Task: estimate the PBE result for CoAuTl$_{2}$Al$_{2}$ (R-3m, rhombohedral).
Answer: density of states within about 0.2 eV of the Fermi level 0.567 states/eV per atom